First-principles data

1. Cs2HfO3 in Cmcm, orthorhombic: r2SCAN+rVV10 cell volume per atom 25.1 A^3/atom